DFT results

At the r2SCAN+rVV10 level, monoclinic BaAg$_2$SiSe$_2$S$_2$ [C2] shows a magnitude of C$_Q$(S) of 15.8 MHz and a highest S NQR frequency of 8.70 MHz.
According to r2SCAN+rVV10, monoclinic C$_{10}$H$_{16}$I$_2$N$_2$O$_2$ [P2$_1$/c] has a magnitude of C$_Q$(N) of 1.36 MHz, a highest N NQR frequency of 1.14 MHz, a V$_{zz}$(I) of 5.52 ×10²¹ V/m², an asymmetry parameter of the electric field gradient at I of 0.93, a magnitude of C$_Q$(I) of 91.8 MHz and a highest I NQR frequency of 24.5 MHz.
At the DFT (r2SCAN) level, tetragonal HfZr$_2$Co$_2$ [P4/mbm] shows a magnitude of C$_Q$(Zr) of 19.7 MHz, a highest Zr NQR frequency of 5.32 MHz, a V$_{zz}$(Co) of 6.80 ×10²¹ V/m², an asymmetry parameter of the electric field gradient at Co of 0.02, a magnitude of C$_Q$(Co) of 69.0 MHz and a highest Co NQR frequency of 14.8 MHz.
At the DFT (r2SCAN) level, orthorhombic HfCrB$_4$ [Cmmm] shows a magnitude of C$_Q$(Cr) of 6.99 MHz and a highest Cr NQR frequency of 3.68 MHz.
According to DFT (r2SCAN), tetragonal NbNiRuGa [I$\bar{4}$m2] has a magnitude of C$_Q$(Ni) of 17.1 MHz, a highest Ni NQR frequency of 8.53 MHz, a V$_{zz}$(Ru) of -3.49 ×10²¹ V/m², an asymmetry parameter of the electric field gradient at Ru of 0.00, a magnitude of C$_Q$(Ru) of 38.8 MHz and a highest Ru NQR frequency of 11.6 MHz.
At the DFT (r2SCAN) level, tetragonal MoMnGa [I4mm] shows a magnitude of C$_Q$(Mn) of 6.69 MHz, a highest Mn NQR frequency of 2.01 MHz, a V$_{zz}$(Ga) of -4.51 ×10²¹ V/m², an asymmetry parameter of the electric field gradient at Ga of 0.00, a magnitude of C$_Q$(Ga) of 18.7 MHz and a highest Ga NQR frequency of 9.33 MHz.
At the DFT (r2SCAN) level, orthorhombic ZrRuP [Pnma] shows a magnitude of C$_Q$(Ru) of 46.5 MHz, a highest Ru NQR frequency of 13.9 MHz, a V$_{zz}$(P) of 0.77 ×10²¹ V/m² and an asymmetry parameter of the electric field gradient at P of 0.49.
According to DFT (r2SCAN), rhombohedral NaPmS$_2$ [R$\bar{3}$m] has a magnitude of C$_Q$(S) of 0.074 MHz and a highest S NQR frequency of 0.037 MHz.
According to DFT (r2SCAN), orthorhombic ZnGaON [Pmc2$_1$] has a magnitude of C$_Q$(Ga) of 44.2 MHz, a highest Ga NQR frequency of 22.7 MHz, a V$_{zz}$(O) of -3.26 ×10²¹ V/m², an asymmetry parameter of the electric field gradient at O of 0.68, a magnitude of C$_Q$(O) of 2.02 MHz and a highest O NQR frequency of 0.563 MHz.
At the DFT (r2SCAN) level, orthorhombic InAsO$_3$ [Pnma] shows a magnitude of C$_Q$(As) of 184 MHz and a highest As NQR frequency of 92.2 MHz.
According to r2SCAN+U+rVV10, trigonal IrVI$_6$ [P$\bar{3}$1m] has a magnitude of C$_Q$(I) of 965 MHz and a highest I NQR frequency of 257 MHz.
At the DFT (r2SCAN) level, trigonal Ba$_3$ZnNb$_2$O$_9$ [P$\bar{3}$m1] shows a magnitude of C$_Q$(Nb) of 6.89 MHz and a highest Nb NQR frequency of 1.15 MHz.
According to DFT (r2SCAN), orthorhombic CrGa$_2$Sb$_2$ [Ibam] has a magnitude of C$_Q$(Ga) of 23.5 MHz, a highest Ga NQR frequency of 11.7 MHz, a V$_{zz}$(Sb) of 8.91 ×10²¹ V/m², an asymmetry parameter of the electric field gradient at Sb of 0.06, a magnitude of C$_Q$(Sb) of 117 MHz and a highest Sb NQR frequency of 35.1 MHz.
According to DFT (r2SCAN), tetragonal BaCa$_2$LaRh [P4/mmm] has a magnitude of C$_Q$(Ca) of 5.08 MHz, a highest Ca NQR frequency of 1.09 MHz, a V$_{zz}$(La) of -5.37 ×10²¹ V/m², an asymmetry parameter of the electric field gradient at La of 0.00, a magnitude of C$_Q$(La) of 26.7 MHz and a highest La NQR frequency of 5.73 MHz.
At the DFT (r2SCAN) level, orthorhombic CuGeF$_5$ [Immm] shows a magnitude of C$_Q$(Ge) of 60.6 MHz and a highest Ge NQR frequency of 10.1 MHz.
At the r2SCAN+U level, tetragonal Sr$_4$ScV$_3$O$_{12}$ [I4/mmm] shows a magnitude of C$_Q$(Sc) of 1.09 MHz and a highest Sc NQR frequency of 0.233 MHz.
According to DFT (r2SCAN), tetragonal BeGeN$_2$ [I$\bar{4}$2d] has a magnitude of C$_Q$(Ge) of 1.21 MHz, a highest Ge NQR frequency of 0.201 MHz, a V$_{zz}$(N) of -4.13 ×10²¹ V/m², an asymmetry parameter of the electric field gradient at N of 0.73, a magnitude of C$_Q$(N) of 2.04 MHz and a highest N NQR frequency of 1.90 MHz.
According to r2SCAN+rVV10, Hf2TiTe4 [C2/m] has a magnitude of C$_Q$(Ti) of 19.4 MHz and a highest Ti NQR frequency of 4.17 MHz.
According to r2SCAN+rVV10, orthorhombic Ca$_5$Sb$_2$As$_2$ [Cmce] has a magnitude of C$_Q$(As) of 11.7 MHz and a highest As NQR frequency of 5.92 MHz.
At the r2SCAN+U level, La2NiO4 [I4/mmm] shows a magnitude of C$_Q$(Ni) of 42.0 MHz and a highest Ni NQR frequency of 21.0 MHz.
At the DFT (r2SCAN) level, tetragonal SrIrPdGaSn [P4/nmm] shows a magnitude of C$_Q$(Pd) of 131 MHz, a highest Pd NQR frequency of 39.2 MHz, a V$_{zz}$(Ga) of -6.81 ×10²¹ V/m², an asymmetry parameter of the electric field gradient at Ga of 0.00, a magnitude of C$_Q$(Ga) of 28.2 MHz and a highest Ga NQR frequency of 14.1 MHz.
According to DFT (r2SCAN), tetragonal TaV$_2$Sb [P4$_2$/mmc] has a magnitude of C$_Q$(V) of 3.10 MHz, a highest V NQR frequency of 0.595 MHz, a V$_{zz}$(Sb) of -5.93 ×10²¹ V/m², an asymmetry parameter of the electric field gradient at Sb of 0.50, a magnitude of C$_Q$(Sb) of 77.8 MHz and a highest Sb NQR frequency of 22.3 MHz.
According to r2SCAN+U+rVV10, RbMgVI6 [C2] has a magnitude of C$_Q$(Mg) of 0.894 MHz, a highest Mg NQR frequency of 0.267 MHz, a V$_{zz}$(V) of -6.40 ×10²¹ V/m², an asymmetry parameter of the electric field gradient at V of 0.81, a magnitude of C$_Q$(V) of 8.05 MHz and a highest V NQR frequency of 1.60 MHz.
At the r2SCAN+U+rVV10 level, triclinic KCrSn$_2$Br$_8$ [P$\bar{1}$] shows a magnitude of C$_Q$(Cr) of 9.09 MHz, a highest Cr NQR frequency of 4.56 MHz, a V$_{zz}$(Sn) of -7.29 ×10²¹ V/m² and an asymmetry parameter of the electric field gradient at Sn of 0.27.